| Crystal | Symmetry | System | Functional | Result | experiment |
|---|---|---|---|---|---|
| Ag$_3$Cu$_5$ | #10 | (001) biaxial strain, ε = +3% | r²SCAN | lattice constant a 5.594 Å; lattice constant b 2.814 Å; lattice constant c 7.096 Å; density 9.537 g/cm³; mean distance to the nearest neighbour 2.608 Å; shortest distance from Ag to its first shell of neighbours 2.590 Å | - |
| hexagonal Ge$_2$Bi$_2$Te$_5$ | #164 | (0001) biaxial strain, ε = -1.6% | r2SCAN+rVV10 | lattice constant a 4.236 Å; lattice constant c 17.75 Å; density 7.231 g/cm³; mean distance to the nearest neighbour 2.994 Å; shortest distance from Bi to its first shell of neighbours 3.032 Å; longest distance from Bi to its first shell of neighbours 3.255 Å | unstrained Ge2Bi2Te5 (trigonal, P-3m1): a = 4.3, c = 17.366 Å (293 K), density 7.28 g/cm³ (87 K, calculated from lattice parameters) |
| CsCl-type CuZr | - | - | GGA-PBEsol | lattice constant a 3.227 Å; density 7.650 g/cm³; mean distance to the nearest neighbour 2.794 Å; shortest distance from Cu to its first shell of neighbours 2.794 Å; longest distance from Cu to its first shell of neighbours 2.794 Å | a = 3.262 Å (CsCl type); CuZr (amorphous): density 7.3 g/cm³ (metallic glass) |
| TiNbRu$_3$Al$_3$ | #25 | - | r²SCAN | lattice constant a 3.173 Å; lattice constant b 4.277 Å; lattice constant c 8.714 Å; density 7.370 g/cm³; mean distance to the nearest neighbour 2.574 Å | - |
| ZrTaSTe3 | P3m1 | +1.5% biaxial strain in the (0001) plane | r2SCAN+D3(BJ) | lattice constant a 3.789 Å; lattice constant c 13.11 Å; density 7.000 g/cm³; mean distance to the nearest neighbour 2.750 Å; shortest distance from Te to its first shell of neighbours 2.832 Å; longest distance from Te to its first shell of neighbours 2.872 Å | - |
| ScNiGa | P-62m | - | r²SCAN | lattice constant a 6.794 Å; lattice constant c 3.472 Å; density 6.223 g/cm³; mean distance to the nearest neighbour 2.561 Å; shortest distance from Ga to its first shell of neighbours 2.461 Å; longest distance from Ga to its first shell of neighbours 3.021 Å | - |
| URuB$_4$ | #65 | +3% axial strain in the [001] direction | r²SCAN | lattice constant a 7.252 Å; lattice constant b 9.292 Å; lattice constant c 3.622 Å; density 10.40 g/cm³; mean distance to the nearest neighbour 1.976 Å; shortest distance from U to its first shell of neighbours 2.646 Å | - |
| Sr$_3$Ca$_3$HfO$_8$ | #12 | -2% axial strain in the [001] direction | HSE | lattice constant a 9.772 Å; lattice constant b 9.901 Å; lattice constant c 6.766 Å; density 4.833 g/cm³; mean distance to the nearest neighbour 2.284 Å; shortest distance from Hf to its first shell of neighbours 2.083 Å | - |
| Co5NiAl6 | Cmmm | - | r²SCAN | lattice constant a 4.003 Å; lattice constant b 12.01 Å; lattice constant c 5.651 Å; density 6.299 g/cm³; mean distance to the nearest neighbour 2.444 Å | - |
| Zn$_2$HgS$_2$Te | #119 | under an applied pressure of 6 GPa | HSE | lattice constant a 4.011 Å; lattice constant c 17.00 Å; density 6.352 g/cm³; mean distance to the nearest neighbour 2.394 Å; shortest distance from Zn to its first shell of neighbours 2.329 Å; longest distance from Zn to its first shell of neighbours 2.547 Å | - |
| La$_3$Ir$_7$Pd$_2$ | #166 | - | r²SCAN | lattice constant a 5.361 Å; lattice constant c 26.78 Å; density 14.76 g/cm³; mean distance to the nearest neighbour 2.783 Å | - |
| SbNSe | #14 | (001) biaxial strain, ε = +2% | rev-vdW-DF2 | lattice constant a 8.875 Å; lattice constant b 4.806 Å; lattice constant c 9.080 Å; density 3.729 g/cm³; mean distance to the nearest neighbour 2.095 Å; shortest distance from N to its first shell of neighbours 1.113 Å | - |
| Hf5S6Te4 | P3m1 | +2.25% biaxial strain in the (0001) plane | r2SCAN+D3(BJ) | lattice constant a 3.834 Å; lattice constant c 30.98 Å; density 6.717 g/cm³; mean distance to the nearest neighbour 2.645 Å; shortest distance from Hf to its first shell of neighbours 2.546 Å; longest distance from Hf to its first shell of neighbours 2.584 Å | - |
| Hf$_3$Nb$_4$N$_7$ | #166 | under an applied pressure of 6 GPa | r²SCAN | lattice constant a 3.138 Å; lattice constant c 53.44 Å; density 10.99 g/cm³; mean distance to the nearest neighbour 2.205 Å; mean distance from the Hf site to its 6 nearest neighbours 2.223 Å | - |
| Gd2NiZn3 | Pmm2 | +1.5% uniaxial strain along [010] | GGA-PBEsol | lattice constant a 3.451 Å; lattice constant b 4.408 Å; lattice constant c 7.473 Å; density 8.316 g/cm³; mean distance to the nearest neighbour 2.634 Å; shortest distance from Ni to its first shell of neighbours 2.495 Å | - |
| RuZr$_5$N$_5$ | #12 | +3% axial strain in the [100] direction | r²SCAN | lattice constant a 10.37 Å; lattice constant b 4.548 Å; lattice constant c 6.396 Å; density 7.327 g/cm³; mean distance to the nearest neighbour 2.222 Å; shortest distance from Ru to its first shell of neighbours 2.262 Å | - |